Computed values

Q: What does HSE06+D3 give for GaSbS4 (space group P2/m, no. 10) (temperature: 300)?
A: The phonon thermal conductivity along c at room temperature from Boltzmann transport calculations with the HSE06 hybrid functional is 2.89 W/mK.